When ZnV2O6 (Amm2) is calculated with DFT (r2SCAN), the wavenumber of the lowest-lying optical phonon at the Brillouin zone centre (negative if imaginary) is 46.93 cm⁻¹. When Ti₄NbGe₃ (I4/mcm) is calculated with PET-MAD-S 1.6 (machine-learned potential), the wavenumber of the lowest-lying optical phonon at the Brillouin zone centre (negative if imaginary) is 100.8 cm⁻¹. When CdZn₂STe₂ (I-4m2) is calculated with PET-OMAD-S (machine-learned potential), the wavenumber of the lowest-lying optical phonon at the Brillouin zone centre (negative if imaginary) is 36.82 cm⁻¹. We ran DFT (PBEsol) on Mg₄Pt₂Ga₃ (C2/m) and found that its wavenumber of the lowest-lying optical phonon at the Brillouin zone centre (negative if imaginary) is 66.48 cm⁻¹. When CdInSbS (R3m) is calculated with DFT (PBEsol), the wavenumber of the lowest-lying optical phonon at the Brillouin zone centre (negative if imaginary) is 34.71 cm⁻¹. When Pb2SnSSe2 (P-3m1) is calculated with DFT (PBEsol), the wavenumber of the lowest-lying optical phonon at the Brillouin zone centre (negative if imaginary) is 42.98 cm⁻¹. We ran PET-OMAD-S (machine-learned potential) on Y2Pd2Ga (P4/mbm) and found that its wavenumber of the lowest-lying optical phonon at the Brillouin zone centre (negative if imaginary) is 41.99 cm⁻¹. We ran DFT (PBEsol) on Mg₂ZnN₂ (C2/m) and found that its wavenumber of the lowest-lying optical phonon at the Brillouin zone centre (negative if imaginary) is 106.8 cm⁻¹. When Y₂ScTe₂ (P4/mbm) is calculated with MACE-MPA-0 (machine-learned potential), the wavenumber of the lowest-lying optical phonon at the Brillouin zone centre (negative if imaginary) is 48.53 cm⁻¹. When Co₇Ge₃ (C2/m) is calculated with MACE-MPA-0 (machine-learned potential), the wavenumber of the lowest-lying optical phonon at the Brillouin zone centre (negative if imaginary) is 68.29 cm⁻¹. When HfTiFeIr (F-43m) is calculated with DFT (PBEsol), the wavenumber of the lowest-lying optical phonon at the Brillouin zone centre (negative if imaginary) is 165.0 cm⁻¹. We ran DFT (PBEsol) on Cu₂RhSe₄ (P2/m) and found that its wavenumber of the lowest-lying optical phonon at the Brillouin zone centre (negative if imaginary) is 71.22 cm⁻¹. When HfZr2NbN4 (R3m) is calculated with MACE-MPA-0 (machine-learned potential), the wavenumber of the lowest-lying optical phonon at the Brillouin zone centre (negative if imaginary) is 73.74 cm⁻¹. When Sr2CaAu (Pnma) is calculated with PET-OMAD-S (machine-learned potential), the wavenumber of the lowest-lying optical phonon at the Brillouin zone centre (negative if imaginary) is 25.21 cm⁻¹. When ordered LaIn₀.₅Ga₀.₅ (Fm-3m) is calculated with PET-OMat-S (machine-learned potential), the wavenumber of the lowest-lying optical phonon at the Brillouin zone centre (negative if imaginary) is 97.28 cm⁻¹. When MgTi2Ga2 (P4/mbm) is calculated with PET-MAD-S 1.6 (machine-learned potential), the wavenumber of the lowest-lying optical phonon at the Brillouin zone centre (negative if imaginary) is 133.7 cm⁻¹. When SrMg₄Ag₂ (P4₂/mnm) is calculated with DFT (PBEsol), the wavenumber of the lowest-lying optical phonon at the Brillouin zone centre (negative if imaginary) is 60.31 cm⁻¹. When In3Te2 (R-3m) is calculated with DFT (PBEsol), the wavenumber of the lowest-lying optical phonon at the Brillouin zone centre (negative if imaginary) is 60.94 cm⁻¹. We ran DFT (PBEsol) on HfSnS₃Se (Imm2) and found that its wavenumber of the lowest-lying optical phonon at the Brillouin zone centre (negative if imaginary) is 23.27 cm⁻¹. We ran EAM (force field) on CoNi₃Cu₂ (P3m1) and found that its wavenumber of the lowest-lying optical phonon at the Brillouin zone centre (negative if imaginary) is 65.85 cm⁻¹. When PtPdSi₂ (P2₁/m) is calculated with DFT (PBEsol), the wavenumber of the lowest-lying optical phonon at the Brillouin zone centre (negative if imaginary) is 65.73 cm⁻¹. We ran MACE-MPA-0 (machine-learned potential) on ZnTiO₃ (Cmc2₁) and found that its wavenumber of the lowest-lying optical phonon at the Brillouin zone centre (negative if imaginary) is -69.67 cm⁻¹. When Tl₂SeCl₂Br₄ (I4/m) is calculated with DFT (PBEsol), the wavenumber of the lowest-lying optical phonon at the Brillouin zone centre (negative if imaginary) is -29.83 cm⁻¹, the direction-averaged optical dielectric constant is 5.947 and the mean long-wavelength refractive index is 2.439. When BaOsCoO₆ (P312) is calculated with MACE-MPA-0 (machine-learned potential), the wavenumber of the lowest-lying optical phonon at the Brillouin zone centre (negative if imaginary) is 80.45 cm⁻¹. When RbHg2InTe4 (I222) is calculated with PET-MAD-S 1.6 (machine-learned potential), the wavenumber of the lowest-lying optical phonon at the Brillouin zone centre (negative if imaginary) is 27.13 cm⁻¹. We ran DFT (PBEsol) on Ag5Cu4 (I4/mmm) and found that its wavenumber of the lowest-lying optical phonon at the Brillouin zone centre (negative if imaginary) is 50.76 cm⁻¹. We ran EAM (force field) on CoPt3Cu2 (Pmm2) and found that its wavenumber of the lowest-lying optical phonon at the Brillouin zone centre (negative if imaginary) is 54.62 cm⁻¹. When K₂MnH₆ (Fm-3m) is calculated with DFT (PBEsol), the wavenumber of the lowest-lying optical phonon at the Brillouin zone centre (negative if imaginary) is 112.5 cm⁻¹. We ran PET-OMAD-S (machine-learned potential) on AgCuIn₂Se₄ (I-42m) and found that its wavenumber of the lowest-lying optical phonon at the Brillouin zone centre (negative if imaginary) is 38.59 cm⁻¹. When ordered InP₀.₅Sb₀.₅ (Cm) is calculated with DFT (PBEsol), the wavenumber of the lowest-lying optical phonon at the Brillouin zone centre (negative if imaginary) is 33.37 cm⁻¹. When BaCuSnSb (Cmcm) is calculated with DFT (PBEsol), the wavenumber of the lowest-lying optical phonon at the Brillouin zone centre (negative if imaginary) is 23.98 cm⁻¹. When ScGeTaO₆ (P4₂nm) is calculated with DFT (PBEsol), the wavenumber of the lowest-lying optical phonon at the Brillouin zone centre (negative if imaginary) is 75.68 cm⁻¹.